Simulation summary

Crystal; System; Functional; Remark; Result
clean (110) surface of molybdenum; "MoO2Br2 adsorbed on a full inhibitor layer of bis(dimethylamino)dimethylsilane (bound by SiMe2(NMe2)2 → SiC6H17N2* + ½ H2; 2.0 per nm²), less one molecule per cell,, supercell area 1.54 nm², p_gas = 10 Pa"; transition-state theory on rev-vdW-DF2//r2SCAN+rVV10; "not checked against measurements; with estimated vibrations"; log10 θeq of the intact molecule at 400 °C, neglecting reactions 0.0
β-Si3N4(0001) with mixed OH/NH termination (6.0 and 6.0 groups per nm², respectively); "tricarbonyl(trimethylenemethane)ruthenium adsorbed on a full inhibitor layer of (dimethylamino)trimethylsilane (bound by SiMe3(NMe2) + H* → SiC3H9* + C2H7N; 2.0 per nm²), supercell area 1.50 nm², p_gas = 10 Pa"; transition-state theory on r2SCAN+rVV10; "not checked against measurements; the slab has a lower form; with estimated vibrations"; log10 θeq of the intact molecule at 250 °C, neglecting reactions -10.2
clean NiSi(010) (Pnma setting, b the shortest axis); "tricarbonyl(trimethylenemethane)ruthenium adsorbed on a full inhibitor layer of aniline (bound by aniline → C6H6N* + H*; 2.7 per nm²), supercell area 1.13 nm², p_gas = 10 Pa"; transition-state theory on optB88-vdW//r2SCAN+rVV10; "not checked against measurements; the slab has a lower form; with estimated vibrations"; log10 θeq of the intact molecule at 250 °C, neglecting reactions -5.1
SiOCH, modeled as methylated amorphous SiO2 with 2.8 Si-CH3 and 1.4 OH per nm²; SiHCl3 adsorbed, supercell area 1.45 nm², p_gas = 10 Pa; transition-state theory on r2SCAN+rVV10; "not checked against measurements; one patch of a glass that a learned potential made; the slab may have a lower form"; log10 θeq of the intact molecule at 250 °C, neglecting reactions -7.9
amorphous Al2O3 with 7.2 OH per nm²; "tricarbonyl(trimethylenemethane)ruthenium adsorbed on a full inhibitor layer of ethanol (bound by EtOH + OH* → C2H5O* + H2O; 5.4 per nm²), 1.11 nm² cell, gas at 10 Pa"; transition-state theory on ωB97M-V//r2SCAN+rVV10; "not checked against measurements; one patch of a glass that a learned potential made; the slab has a lower form; with estimated vibrations"; log10 θeq of the intact molecule at 250 °C, neglecting reactions -8.2
AlN(0001) slab in which three of every four top aluminum atoms carry NH2 and the fourth carries NH3; bis(acetylacetonato)dioxomolybdenum adsorbed, supercell area 1.00 nm², p_gas = 10 Pa; transition-state theory on HSE06-D3(BJ)//r2SCAN+rVV10; "not checked against measurements; crowded by its periodic images; the polar slab has an unscreened field"; log10 θeq of the intact molecule at 250 °C, neglecting reactions -5.5
bare TiN(100); "MoOCl4 adsorbed on a full inhibitor layer of aniline (bound by aniline → C6H6N* + ½ H2; 4.5 per nm²), 1.78 nm² cell, gas at 10 Pa"; transition-state theory on optB88-vdW//r2SCAN+rVV10; "not checked against measurements; its electronic state is in doubt; the adsorbed precursor is ionized, so this holds only at about one per cell; with estimated vibrations"; log10 θeq of the intact molecule at 400 °C, neglecting reactions -3.3
a-WO3 with 4.1 OH/nm² (W native oxide model); "tricarbonyl(trimethylenemethane)ruthenium adsorbed on a full inhibitor layer of acetic acid (bound by AcOH + OH* → C2H3O2* + H2O; 3.4 per nm²), less one molecule per cell,, supercell area 1.46 nm², p_gas = 10 Pa"; transition-state theory on rev-vdW-DF2//r2SCAN+rVV10; "not checked against measurements; one patch of a glass that a learned potential made; with estimated vibrations"; log10 θeq of the intact molecule at 250 °C, neglecting reactions -8.2
Cu2O(100) with 5.6 bridging OH per nm² (a model of copper's native oxide); "H2 adsorbed on a full inhibitor layer of bis(dimethylamino)dimethylsilane (bound by SiMe2(NMe2)2 + H* → SiC4H12N* + C2H7N; 1.4 per nm²), 1.43 nm² cell, gas at 10 Pa"; transition-state theory on HSE06-D3(BJ)//r2SCAN+rVV10; r2SCAN+rVV10 missed its lab check on layers' densities and losses; log10 θeq of the intact molecule at 250 °C, neglecting reactions -8.6
a-HfO2 (6.7 OH/nm²) after dissociative adsorption of MoCl5 into MoCl4* and Cl*; H2 adsorbed, supercell area 1.19 nm², p_gas = 10 Pa; transition-state theory on HSE06-D3(BJ)//r2SCAN+rVV10; "not checked against measurements; one patch of a glass that a learned potential made"; log10 θeq of the intact molecule at 250 °C, neglecting reactions -8.1
clean (111) surface of copper; bis(tert-butylimido)bis(dimethylamido)molybdenum adsorbed, supercell area 1.48 nm², p_gas = 10 Pa; transition-state theory on optB88-vdW//r2SCAN+rVV10; not checked against measurements; log10 θeq of the intact molecule at 250 °C, neglecting reactions -5.4
a-Ta2O5 with an OH site density of 4.7 sites/nm²; "MoO2Cl2 adsorbed on a full inhibitor layer of butylphosphonic acid (bound by BuPO3H2 + OH* → PC4H10O3* + H2O; 4.7 per nm²), less one molecule per cell,, supercell area 1.27 nm², p_gas = 10 Pa"; transition-state theory on HSE06-D3(BJ)//r2SCAN+rVV10; "not checked against measurements; one patch of a glass that a learned potential made; the reference layer relaxed to a lower form; the slab has a lower form; with estimated vibrations"; log10 θeq of the intact molecule at 400 °C, neglecting reactions -4.1
bare W(110); "Mo(CO)6 adsorbed on a full inhibitor layer of trichloro(propyl)silane (bound by Si(nPr)Cl3 → SiC3H7* + 3 Cl*; 1.3 per nm²), less one molecule per cell,, 1.48 nm² cell, gas at 10 Pa"; transition-state theory on optB88-vdW//r2SCAN+rVV10; "not checked against measurements; the adsorbed molecule has taken so much charge that it has all but reacted; with estimated vibrations"; log10 θeq of the intact molecule at 250 °C, neglecting reactions 0.0
clean (0001) surface of ruthenium; "bis(ethylcyclopentadienyl)ruthenium adsorbed on a full inhibitor layer of hexanethiol (bound by HexSH → C6H13S* + ½ H2; 5.7 per nm²), less one molecule per cell,, supercell area 1.57 nm², p_gas = 10 Pa"; transition-state theory on r2SCAN+rVV10; "not checked against measurements; with estimated vibrations"; log10 θeq of the intact molecule at 250 °C, neglecting reactions -9.8
amorphous TiO2 with 4.1 OH per nm²; "HfCl4 adsorbed on a full inhibitor layer of butylphosphonic acid (bound by BuPO3H2 + OH* → PC4H10O3* + H2O; 3.4 per nm²), 1.46 nm² cell, gas at 10 Pa"; transition-state theory on HSE06-D3(BJ)//r2SCAN+rVV10; "not checked against measurements; one patch of a glass that a learned potential made; with estimated vibrations"; log10 θeq of the intact molecule at 250 °C, neglecting reactions 0.0
Si0.5Ge0.5(100)(2×1) at 1 ML H coverage (one H on each dimer atom); Ge2H6 adsorbed, supercell area 1.22 nm², p_gas = 10 Pa; transition-state theory on r2SCAN+rVV10; "not checked against measurements; one random arrangement of the alloy"; log10 θeq of the intact molecule at 250 °C, neglecting reactions -9.0